DFT results

Ni-diopside (CaNiSi2O6), (0 1 0)-oriented surface, outermost layer half a plane of O, subsurface Ca
functional: r2SCAN+U
magnetic moment within the atomic spheres of the uppermost Ni atoms: 1.64 μB

orthorhombic CoPd2Se2 (Ibam, orthorhombic), (1 1 0)-oriented surface, outermost layer half a plane of Pd, subsurface Se
functional: DFT-r2SCAN
magnetic moment within the atomic spheres of the uppermost Co atoms: 1.75 μB

cubic GdTl3 (Pm-3m, cubic), (1 1 1)-oriented surface, outermost layer GdTl3, subsurface GdTl3
functional: DFT-r2SCAN
magnetic moment within the atomic spheres of the uppermost Gd atoms: 7.27 μB

tetragonal CrH2 (I4/mmm, tetragonal), (1 0 1)-oriented surface, outermost layer H, subsurface Cr
functional: DFT-r2SCAN
magnetic moment within the atomic spheres of the uppermost Cr atoms: 2.63 μB

B2 MnRh, (1 1 1)-oriented surface, outermost layer half a plane of Rh, subsurface Mn
functional: DFT-r2SCAN
magnetic moment within the atomic spheres of the uppermost Mn atoms: 4.11 μB

BaCu2Si2O7 (Pnma), (001) surface, ending in 2 O over BaO2 (out of BaSi2O2), O, 2 Si (out of BaSi2O2) and 2 Cu
functional: DFT-r2SCAN
magnetic moment within the atomic spheres of the uppermost Cu atoms: 0.62 μB

orthorhombic MnAl2 (Cmcm, orthorhombic), (0 0 1)-oriented surface, outermost layer MnAl2, subsurface MnAl2
functional: DFT-r2SCAN
magnetic moment within the atomic spheres of the uppermost Mn atoms: 3.58 μB

trigonal BaAg2MnV2O8 (P-3, trigonal), (10-10)-oriented surface, outermost layer AgO (out of AgVO2), subsurface VO (out of AgVO2) and O
functional: r2SCAN+U
magnetic moment within the atomic spheres of the uppermost Mn atoms: 4.09 μB

trigonal CaMgMnF6 (P-31c, trigonal), (10-12)-oriented surface, outermost layer F, subsurface F and F
functional: r2SCAN+U
magnetic moment within the atomic spheres of the uppermost Mn atoms: 4.13 μB

monoclinic NiCr2S4 (C2/m, monoclinic), (2 0 -1)-oriented surface, outermost layer S, subsurface Cr
functional: DFT-r2SCAN
magnetic moment within the atomic spheres of the uppermost Cr atoms: 2.54 μB
magnetic moment within the atomic spheres of the uppermost Ni atoms: 1.31 μB

C12H16CuN4O4 (P21/c), (011) surface, ending in H over 4 H (out of CH4), C (out of CH4) and C2H
functional: r2SCAN+rVV10
magnetic moment within the atomic spheres of the uppermost Cu atoms: 0.69 μB

CaFe2As2 (I4/mmm), (101) surface, ending in As over Fe
functional: DFT-r2SCAN
magnetic moment within the atomic spheres of the uppermost Fe atoms: 2.89 μB

monoclinic BaMn3(P2O7)2 (P2_1/c, monoclinic), (0 1 0)-oriented surface, outermost layer O (out of MnO3), subsurface PO, O, MnO2 (out of MnO3) and O
functional: r2SCAN+U
magnetic moment within the atomic spheres of the uppermost Mn atoms: 4.11 μB

Zr2Co (I4/mcm), (101) surface, ending in Zr over Co
functional: DFT-r2SCAN
magnetic moment within the atomic spheres of the uppermost Co atoms: 1.15 μB

K2NiZr2F12·6H2O (P21/c), (001) surface, ending in H over 2 F
functional: r2SCAN+U
magnetic moment within the atomic spheres of the uppermost Ni atoms: 1.74 μB

Ba2IrO4 (I41/acd), (101) surface, ending in O over BaO and Ir
functional: DFT-r2SCAN
magnetic moment within the atomic spheres of the uppermost Ir atoms: 1.06 μB

CaRuO4 (Pbcn), (001) surface, ending in O over O and CaRu
functional: DFT-r2SCAN
magnetic moment within the atomic spheres of the uppermost Ru atoms: 0.78 μB

monoclinic Cu2Fe2Ge4O13 (P2_1/m, monoclinic), (0 1 0)-oriented surface, outermost layer half a plane of Cu, subsurface Fe, 4 O, Ge4O5, 4 O, Fe, 2 Cu and Fe
functional: r2SCAN+U
magnetic moment within the atomic spheres of the uppermost Cu atoms: 0.63 μB
magnetic moment within the atomic spheres of the uppermost Fe atoms: 3.76 μB

monoclinic In7Cr9S24 (Cm, monoclinic), (0 1 0)-oriented surface, outermost layer In, subsurface 2 S, InCr2S4, 2 S, Cr and CrS
functional: DFT-r2SCAN
magnetic moment within the atomic spheres of the uppermost Cr atoms: 2.58 μB

triclinic CuMg2(PO4)2 (P-1, triclinic), (0 1 1)-oriented surface, outermost layer Mg, subsurface O
functional: DFT-r2SCAN
magnetic moment within the atomic spheres of the uppermost Cu atoms: 0.69 μB

VCrMnAl (F-43m), (110) surface, ending in VCrMnAl over VCrMnAl
functional: DFT-r2SCAN
magnetic moment within the atomic spheres of the uppermost V atoms: 1.96 μB
magnetic moment within the atomic spheres of the uppermost Cr atoms: 3.17 μB
magnetic moment within the atomic spheres of the uppermost Mn atoms: 3.52 μB

tetragonal MgCoGe (P4/nmm, tetragonal), (0 0 1)-oriented surface, outermost layer Mg, subsurface Ge
functional: DFT-r2SCAN
magnetic moment within the atomic spheres of the uppermost Co atoms: 0.45 μB

C12H8Br2FeN4 (Pnnm), (010) surface, ending in N over H
functional: r2SCAN+rVV10
magnetic moment within the atomic spheres of the uppermost Fe atoms: 3.43 μB

FeSi-type MnSi, (1 0 0)-oriented surface, outermost layer MnSi, subsurface MnSi
functional: DFT-r2SCAN
magnetic moment within the atomic spheres of the uppermost Mn atoms: 3.26 μB